rMS-RPBEl predicts that IrPd3 in Pm-3m, no. 221 has a volume per atom of 14.5 Å^3/atom.
HSE06 predicts that Cs3K2AgSb2 in R-3m, no. 166 (-2.4% biaxial strain in the (10-10) plane) has a volume per atom of 41.1 Å^3/atom.